DFT results

Q: What does DFT (PBEsol) give for the (11-20) surface of Co3Rh2Ru2 (space group R3m, No. 160) (3.9 Å thin film)?
A: The work function is 4.45 eV.

Q: What does DFT (PBEsol) give for the (110) surface of Nb3Ti4 (space group I4/mmm, No. 139) (6.9 Å thin film)?
A: The work function is 4.64 eV.

Task: estimate the HISS+SOC result for the (11-20) surface of SnAuNiSb (space group P3m1, No. 156) (10.3 Å thin film).
Answer: work function 4.78 eV

Task: estimate the DFT (r2SCAN) result for the (100) surface of ScGeO (space group P4/nmm) (5.5 Å film).
Answer: work function 3.15 eV

Q: What does DFT (PBEsol) give for the (11-20) surface of RuTaGe (space group P-6m2, No. 187) (4.3 Å thin film)?
A: The work function is 4.63 eV.

Q: What does hybrid DFT (HSE06) give for a (11-20) film of LaAuAs (about 9 Å thick (on the ordered crystal's own axes), with Ni for the outermost Au) (remark: doubtful: this k-mesh is coarse for a metal)?
A: The work function is 3.06 eV.

Q: What does HSE12 give for the (11-20) surface of Ta2V2CN3 (space group P3m1) (4.7 Å film)?
A: The work function is 3.75 eV.

Q: What does DFT (PBEsol) give for the (010) surface of NiHfGe (space group Pnma, No. 62) (7.7 Å thin film)?
A: The work function is 4.41 eV.